| formula | case | functional | remark | binding energy (positive if bound) relative to a free NH radical (Fermi level at the VBM of amorphous In2O3) [eV] | binding energy (positive if bound) relative to a free NH radical (Fermi level at mid-gap of amorphous In2O3) [eV] |
|---|---|---|---|---|---|
| O vacancy with added NH near the interface of amorphous HfO2 on amorphous In2O3 | 5.4 angstroms inside the HfO2 (amorphous) from interface 1 | HISS | one site in one model; a nearby site is lower; a lower state of another sort isn't counted; a lower structure may be missing; the passivant doesn't stay bonded at the defect; includes a wider rearrangement of the stack; an unsure charge correction; its depth differs with its charge; not checked against measurements | 10.89 | 4.97 |